Computed values

harmonic transition-state theory on r2SCAN+rVV10//rev-vdW-DF2 run on the reaction CHNH* → CH* + NH* on Pt(111) (remark: the same calculation in rev-vdW-DF2 missed its lab check on barriers) finished: base-10 logarithm of the forward reaction rate constant in s⁻¹ at 200 °C = -3.9, base-10 logarithm of the forward reaction rate constant in s⁻¹ at 300 °C = -1.0, base-10 logarithm of the forward reaction rate constant in s⁻¹ at 400 °C = 1.1, log10 kb (s⁻¹ per site, unit coverages) at 300 °C = -5.7
ωB97M-V//ωB97X-D3(BJ) run on Cl⁻ formation from gas-phase LaCl3(NH3)⁻ by neutral loss of LaCl2(NH3) (remark: not checked against measurements) finished: dissociation energy D_0 = 2.71 eV
HISS run on a Si vacancy with added 2 H near the interface of Si3N4 on Si(001), 3.8 Å into the Si from interface 1 (remark: one site in one model; shallow levels aren't counted) finished: charge state of lowest formation energy with EF at the silicon valence band edge = 2 e, q(EF = EC), Si = -1 e
r2SCAN on HSE06 geometries run on gallium arsenide (GaAs), Cl replacing As (ClAs), charge +1, spin 1/2, about C3v symmetry, nucleus: Ga with 4 As at 2.45 Å, 4.0 Å from the atom with the most spin, mean of 3 alike (remark: this charge is never the stable one) finished: atomic spin population (Voronoi partitioning) = 0.029 electrons
ωB97M-V//ωB97X-D3(BJ) run on gaseous CH3Si(O)(CH3)OCH3 (remark: not checked against measurements) finished: IP_ad (cation rearranges during geometry optimization) = 5.98 eV
a collision-limit estimate on PBE0-D3(BJ) run on gas-phase reaction AlMe2(NC4H8) → AlMe2 + NC4H8, NC4H8: pyrrolidino (remark: not checked against measurements) finished: log10(k∞,max/s⁻¹) at 200 °C = -21.5, log10(k∞,max/s⁻¹) at 300 °C = -14.3, log10(k∞,max/s⁻¹) at 400 °C = -9.3
transition-state theory with Eckart tunneling on PBE0-D3(BJ)//ωB97X-D3(BJ) run on the gas-phase protolysis SiHCl3 + H2O2 → SiCl3OOH + H2 (remark: the same calculation in ωB97M-V missed its lab check on rates) finished: base-10 logarithm of the limiting high-pressure rate constant k∞ in cm³ molecule⁻¹ s⁻¹ at 100 °C = -31.7, base-10 logarithm of the limiting high-pressure rate constant k∞ in cm³ molecule⁻¹ s⁻¹ at 200 °C = -28.1, base-10 logarithm of the limiting high-pressure rate constant k∞ in cm³ molecule⁻¹ s⁻¹ at 300 °C = -25.7, base-10 logarithm of the limiting high-pressure rate constant k∞ in cm³ molecule⁻¹ s⁻¹ at 400 °C = -24.0
rev-vdW-DF2 run on β-Si3N4(0001) with 6.0 OH and 6.0 NH per nm², ordered monolayer of the silanetriol C11H26O3Si (O-H* + R-Si(OH)3 → O-Si(OH)2R* + H2O, R = undecyl), 2 molecules per nm², 1 per cell (remark: this kind of calculation missed its lab check; the silanes aren't cross-linked) finished: SAM thickness (uncoated surface's top atom to molecules' top atom, H atoms excluded) = 7.3 Å